Simulation summary

Formula; Theory; Remark; Reaction energy at infinite separation of the adsorbed species [eV]
conversion of AlI* + H* to Al* + HI* over the molybdenum (111) surface; rev-vdW-DF2; this method puts whole depositions too far uphill; 1.73